DFT results

1. Sn₃S₂Se₄ in Cm, two-dimensional structure, layer number N = 1: r²SCAN+rVV10 (remark: doubtful) mean electron effective mass 0.34 electron masses
2. FeCo₂Ni₂(100) surface in C2/m, 10.6 Å thick layer: GGA-PBEsol mean distance to the nearest neighbour 2.398 Å, distance between the film's outermost nuclei 9.666 Å, shortest distance between two atoms 2.354 Å